Calculated properties

Calculations on the gas-phase formation of MoO(CH3)Cl3 and Al(CH3)2Cl from MoOCl4 and Al(CH3)3 via ligand exchange with ωB97X-D3(BJ) yield an entropy of reaction at 298 K and 1 bar of 12.6 J/(mol K) and a vibrational zero-point term in Δ_rH of 5.7 kJ/mol.

With ωB97M-V//ωB97X-D3(BJ), we obtain for the dissociation of gaseous Ge(SiH3)2⁻ into Ge(SiH3) and SiH3⁻ (remark: not checked against measurements) a 0 K dissociation energy of 2.98 eV.

Calculations on an O atom (bonded to 2 In and 1 Ga; 3.78 Å from the defect) at an O vacancy holding one H (charge -1; as H on metal; the missing O was bonded to 4 In; nearest metals In at 1.9 Å, In at 2.0 Å, In at 2.5 Å, In at 2.7 Å and Ga at 3.6 Å) in a-InGaZnO4 at a low density of 5.53 g/cm³ with LAK on r²SCAN geometries (remark: such values missed their lab check; a learned potential made the glass; metals trap two of the electrons, and in HSE06 such forms are almost never as stable as charge +1; includes a lasting rearrangement of the glass) yield a ¹⁷O quadrupole coupling C_Q (eQV_zz/h) of 4.62 MHz.

With DD-r²SCAN, we obtain for N on C's site next to interstitial H in C in Fd-3m (in its lowest form at each charge) a relaxation volume ΔV_rel of the +1 charge state, Fermi energy at the valence band edge of 4.5 Å^3, a charge-state +1 relaxation volume, Fermi level pinned to the conduction band edge of 5.4 Å^3, a ∂E^f/∂ε_biax, (001) plane, tensile ε > 0, q = +1, E_F = VBM of -235 meV/%, a dE_f/dε for uniaxial stress ∥ [110] (ε > 0 in tension, q = +1, E_F = E_VBM, min. over orientations) of -229 meV/% and a maximum strain derivative of the defect formation energy over orientations, uniaxial tension along [110], charge state +1, Fermi level at the VBM of -4 meV/%.

With transition-state theory on HSE06-D3(BJ)//r²SCAN+rVV10, we obtain for the reaction H* + H* → H2(g) (recombinative desorption) at an adatom and the nearest rest atom (Si-H and Ge-H) on otherwise clean silicon(111)-2×2 with adatoms (1.54 nm² cell) (remark: r2SCAN+rVV10 missed its lab check on barriers) a log10(k/s⁻¹) at 400 °C of -1.9, a log10(k/s⁻¹) at 600 °C of 1.7, a log10(k/s⁻¹) at 800 °C of 3.9 and a log10(k/s⁻¹) at 1000 °C of 5.4.

Calculations on the reaction [C4H9S]* + Hf(NMe2)4 → NMe2* + [C4H9S]Hf(NMe2)3 (Hf(NMe2)4 = tetrakis(dimethylamido)hafnium) at a full inhibitor layer of butanethiol (bound by BuSH + OH* → C4H9S* + H2O; 3.1 per nm²) on a-Ta2O5 (4.7 OH/nm²) (1.27 nm² cell, gas at 10 Pa) with transition-state theory on optB88-vdW//r²SCAN+rVV10 (remark: not checked against measurements; no saddle was found; one patch of a glass that a learned potential made; the products lie above the transition state; the slab has a lower form; with estimated vibrations) yield a log10 of the fraction of impinging molecules that react at 250 °C of -1.0.

Calculations on Rh(acac)(CO) + SiH2Cl2 → Rh(SiH2Cl)(acac)Cl(CO) (gas-phase oxidative addition) (acac: acetylacetonate) with r²SCAN-D4//ωB97X-D3(BJ) (remark: the same calculation in ωB97M-V missed its lab check on transition metals' reaction enthalpies) yield a H(products) − H(reactants) at 298 K of -138.0 kJ/mol.

Calculations on a surface O atom (bonded to Si, and to Si of the adsorbate; 0.4 Å below the adsorbate-free surface's top heavy atom) beside the adsorbed product of the step Si-O-H* + HfCl4 → Si-O-HfCl3* + HCl (earlier: SiCl4 binds at O-H and loses Cl as HCl, then H2O replaces the grafted group's Cl with OH, releasing HCl (three times)) on (101) face of alpha-cristobalite SiO2 carrying 4.9 hydroxyls per square nanometre as single silanols (coverage 0.61 per nm²) with r²SCAN on r²SCAN+rVV10 geometries (remark: the product may have lower forms) yield a Bader charge on O in the ground state of -1.63 e and a final-state partial charge on O from Bader analysis, including the charge of the core hole of -0.90 e.

Calculations on a Si vacancy near the interface of pseudomorphic Si0.5Ge0.5 on Si(001) (7.7 Å into the Si0.5Ge0.5 from interface 1, at a site bonded to 2 Ge + 2 Si) with HSE06 (remark: one site in one model) yield a total spin magnetic moment (q = -2) of 0.00 μB and a shortest Si-Ge distance across the vacancy in charge state -2 of 2.91 angstrom.

With r²SCAN+rVV10, we obtain for parallel-stacked 3-layer MoS2 with an AbA BcB AbA sequence (sites lettered from the bottom, anions in capitals, in an applied vertical field D/ε0, positive upward, atoms held fixed) (remark: not checked against measurements) an α_⊥/(ε_0A) (electronic polarizability normalized by area A, slope of potential step vs. field) of 15.40 angstrom.

With r²SCAN-D4//ωB97X-D3(BJ), we obtain for the gas-phase dissociative electron attachment e⁻ + Zr(CH2SiMe3)Cl3 → ZrCl3⁻ + CH2SiMe3 (remark: not checked against measurements; a ground state's spin is unsure) a thermochemical threshold at 0 K of 1.73 eV.

With RPBE//rev-vdW-DF2, we obtain for NH/δ-Ni2Si(100), Ni-terminated surface (lattice constants c > a > b) (1.05 nm² cell) (remark: not checked against measurements) an E_f per adsorbate at 1.0 nm⁻² (average, referenced to NH3(g) and H2(g)) of 0.51 eV, an E_f per adsorbate at 3.8 nm⁻² (average, referenced to NH3(g) and H2(g)) of 0.62 eV, an E_f per adsorbate at 5.7 nm⁻² (average, referenced to NH3(g) and H2(g)) of 0.71 eV and an E_f per adsorbate at 7.6 nm⁻² (average, referenced to NH3(g) and H2(g)) of 0.78 eV.

With ωB97M-V/SMD//B3LYP-D4, we obtain for the aqueous cleavage of the Si-N bond of Si(NH2)(OH)2-NHSiH3 (a cluster model of silicon nitride) by F⁻ (3 further explicit waters, etchant at 1 mol/L, associative path) (remark: this method missed its lab check) a Gibbs free energy of the third intermediate (adduct) relative to the separated reactants at 25 °C of 44.7 kJ/mol and a Gibbs energy ΔG of the post-reactive complex relative to the reactants at infinite separation (25 °C) of 5.7 kJ/mol.

With DD-PBE0 on r²SCAN geometries, we obtain for a single Mo impurity atom in glassy SiO2 with 1 OH group to 6 Si (charge +1, Fermi level at mid-gap, mean over cells' lowest sites) (remark: not checked against measurements; the glass is a bond-switching model; the glass settled further in some cells) a dissolution energy with respect to a free Mo atom of -3.08 eV.

With rev-vdW-DF2//r²SCAN+rVV10, we obtain for the reaction O-H* + SiH3(NSi2H6) → O-SiH3* + disilazane (first ligand exchange) on hydroxylated m-HfO2(-111), OH_t = 2.3 nm⁻² and OH_br = 2.3 nm⁻² (t = terminal, br = bridging) (1.31 nm² cell) (remark: not checked against measurements; other bonds change too) an energy of the separated products relative to the separated reactants of -0.47 eV, an energy of the adsorbed products relative to the separated reactants, before desorption of -0.77 eV and an energy cost of desorbing the gaseous product from the surface of 0.30 eV.

With rev-vdW-DF2, we obtain for WCl5 on Si-terminated tetragonal WSi2(112) with 14.5 preadsorbed Si atoms/nm² (1.24 nm² cell) (remark: this method missed its lab check on clean surfaces; the search may have missed a lower arrangement of the layer) an adsorption energy, with more negative values meaning stronger binding of -2.85 eV and a change in adsorption energy relative to the clean surface (positive = weaker binding) of 0.05 eV.

With ωB97M-V//ωB97X-D3(BJ), we obtain for e + InH2Br → H + InHBr+ + 2e (dissociative ionization, gas phase) (remark: not checked against measurements) a thermochemical threshold at 0 K of 10.17 eV.

With rev-vdW-DF2//r²SCAN+rVV10, we obtain for the reaction Al* + 3 F* + 3 HCOOH(g) → Al vacancy + Al(HCOO)3(g) + 3 HF(g) at a top Al atom (originally bonded to 5 F) on non-crystalline AlF3 (1.39 nm² cell) (remark: r2SCAN+rVV10 missed its lab check on which materials etch; one site of one small amorphous model) an overall reaction energy per atom removed of 3.70 eV.

Calculations on the reaction CH2OH* → CHOH* + H* on Mo(110) with harmonic transition-state theory on optB88-vdW//rev-vdW-DF2 (remark: the same calculation in rev-vdW-DF2 missed its lab check on barriers) yield a log10 of the forward rate constant in s⁻¹ at 200 °C of 7.0, a log10 of the forward rate constant in s⁻¹ at 300 °C of 8.1, a log10 of the forward rate constant in s⁻¹ at 400 °C of 8.8 and a log10(k_rev/s⁻¹) at 300 °C, per site at unit coverages of 5.8.

With PBEsol + transition-state theory with r²SCAN vibrations, we obtain for VSi2 in P6222 (stoichiometric crystal) (remark: the same calculation in r2SCAN missed its lab check on diffusion in compounds; leaves out a mechanism that could be faster; a lower path may exist) an in-plane (basal) diffusion activation energy Q at 300 °C for net transport of entire formula units (not tracer diffusion) of 6.93 eV, a common logarithm of the basal-plane net-transport diffusivity (not the tracer value) of whole formula units in cm²/s at 100 °C of -91.5, a common logarithm of the basal-plane net-transport diffusivity (not the tracer value) of whole formula units in cm²/s at 300 °C of -58.9 and a common logarithm of the basal-plane net-transport diffusivity (not the tracer value) of whole formula units in cm²/s at 400 °C of -49.8.

Calculations on a Si vacancy near the interface of Si3N4 on Si(001) (1.1 Å into the Si from interface 2, at a site bonded to 2 N + 2 Si) with HSE06 (remark: one site in one model; includes a wider rearrangement of the stack; not converged with the cell's size; this method missed its lab check) yield an effective correlation energy U (negative for negative-U behavior), charge state +1 of -2.53 eV and an effective correlation energy U (negative for negative-U behavior), charge state 0 of 1.06 eV.

Calculations on the point defect Mn(Hf) in HfSiO4 in I41/amd (in its lowest form at each charge) with HSE06 (remark: the supercell may bias an open shell's anisotropy; not checked against measurements) yield a thermodynamic transition level ε(0/-1) relative to the valence band maximum at a hydrostatic volumetric strain of -1.5% of 1.356 eV, a thermodynamic transition level ε(0/-1) relative to the valence band maximum at a hydrostatic volumetric strain of +1.5% of 1.248 eV, a Fermi level above E_V at which the stable charge state changes between 0 and -1, with -2% biaxial strain in the (001) plane of 1.437 eV, a Fermi level above E_V at which the stable charge state changes between 0 and -1, with +2% biaxial strain in the (001) plane of 1.194 eV, an ε(0/-1) − E_VBM for the lowest-energy orientation under [100] uniaxial stress at -1% strain of 1.317 eV and an ε(0/-1) − E_VBM for the lowest-energy orientation under [100] uniaxial stress at +1% strain of 1.244 eV.

Calculations on polar orthorhombic (Pca21) Hf0.5Zr0.5O2 with Ca on 6.25% of the cation sites and compensating vacancies on 3.12% of the O sites ((001) film at 0% biaxial strain, one quasi-random Hf15Zr15Ca2O62 cell, single domain, axis 1 the long one and 3 along the polarization as counted from fluorite) with GGA-PBEsol (remark: not checked against measurements) yield a stiffness matrix element C11 of 344 GPa, a stiffness matrix element C22 of 357 GPa, a stiffness matrix element C33 of 362 GPa, a stiffness matrix element C23 of 125 GPa, a stiffness matrix element C13 of 116 GPa and a stiffness matrix element C12 of 142 GPa.

Calculations on the reaction of MoO2I2 with N2H4 to form MoO2(NH2NH)I and HI in the gas phase with ωB97M-V//ωB97X-D3(BJ) (remark: this method missed its lab check on activation energies) yield a relative enthalpy ΔH of the singlet TS in step 1 of 2 at 298 K (separated reactants as zero) of -7.0 kJ/mol.

Calculations on anatase TiO2 with 1 Pb for Ti and 1 O vacancy in 8 formula units (lowest arrangement found, stress-free, space group Cm, the ideal anatase cell's axes a ≤ b) with LDA (remark: the same calculation in r2SCAN+rVV10 missed its lab check; the anatase cell is partly reconstructed) yield an a-axis soft-mode frequency of 178 cm-1, a frequency of the soft mode polarized along b of 45 cm-1, a soft-mode wavenumber along c of 45 cm-1, a fractional soft-mode contribution to ε_ion along a of 0.17, a fractional soft-mode contribution to ε_ion along b of 0.20 and a soft-mode fraction of the ionic dielectric constant along c of 0.12.

With harmonic transition-state theory on rev-vdW-DF2, we obtain for the reaction RhCp(CO)2* → Rh(cyclo[CCHCHCHCH])(CO)2* + H* on Si-terminated MnP-type RhSi(011) (axes b < a < c) (remark: this method missed its lab check on barriers) a log10 of the forward rate constant in s⁻¹ at 200 °C of -1.1, a log10 of the forward rate constant in s⁻¹ at 300 °C of 1.3, a log10 of the forward rate constant in s⁻¹ at 400 °C of 3.0, a log10(k_rev/s⁻¹) at 300 °C, per site at unit coverages of -2.9 and a log10 of the probability of reaction per surface impingement from the gas at 300 °C of -0.4.

With r²SCAN with a full core hole, we obtain for an O atom (neighbours Ga at 1.85 Å (which has 4 O), In at 2.04 Å (5 O), In at 2.22 Å (5 O); 2.87 Å from the defect) at an O vacancy (charge +2; the missing O was bonded to 3 In; nearest metals In at 2.3 Å, In at 2.5 Å, In at 3.0 Å, In at 3.2 Å and In at 3.5 Å) in amorphous mixed oxide of indium, gallium and zinc in the atomic proportions 10:1:1 (remark: such values missed their lab check; a learned potential made the glass) an O K-edge absorption onset shift relative to the same atom without the defect of -0.49 eV and a change in oxygen K-edge X-ray absorption centroid energy from that of the same atom without the defect of 0.03 eV.

Calculations on CaSn3 in Pm-3m (r2SCAN structure) with r²SCAN (remark: the lattice has imaginary phonons at 295 K in one or more functionals) yield an areal ballistic conductance for transport normal to the (001) plane of 0.368 ×10¹⁵ S/m², an areal ballistic conductance for transport normal to the (110) plane of 0.376 ×10¹⁵ S/m² and an areal ballistic conductance for transport normal to the (111) plane of 0.374 ×10¹⁵ S/m².

Calculations on Al(CH3)2Br adsorbed on Al-terminated γ-TiAl(110) with optB88-vdW//rev-vdW-DF2 (remark: the same calculation in rev-vdW-DF2 missed its lab check) yield an adsorption energy, with more negative values meaning stronger binding of -1.32 eV and an E_f (vs. Al(s), HBr(g), CH4(g), H2(g)) of -1.38 eV.

Calculations on the 32 In atoms in amorphous mixed oxide of indium, gallium and zinc in the atomic proportions 4:2:3 (defect-free, quenched sample 3) with r²SCAN (remark: not checked against measurements; a learned potential made the glass) yield an atom-to-atom spread (1σ) of the initial-state In 1s shift of 0.28 eV, a lowest initial-state In 1s core-level shift (CLS) with respect to the mean binding energy of -0.50 eV and a maximum initial-state In 1s CLS (site BE minus the atoms' mean BE) of 0.70 eV.

With ωB97M(2)//PBE0-D3(BJ), we obtain for the gas-phase reaction SEt2 → SEt + Et (remark: not checked against measurements) a bond dissociation enthalpy (BDE) at 298 K of 306.5 kJ/mol.

Calculations on BaPtIn2 in Cmcm (r2SCAN structure, axes a < c < b) with r²SCAN yield a product of bulk resistivity and electron mean free path for current along a, with constant mean free path of 22.8 ×10⁻¹⁶ Ω m², a ρλ along the b axis at constant λ of 24.1 ×10⁻¹⁶ Ω m², a resistivity–mean free path product for transport along c, constant-λ approximation of 19.0 ×10⁻¹⁶ Ω m² and a ρλ product (constant mean free path, from the direction-averaged conductivity) of 21.8 ×10⁻¹⁶ Ω m².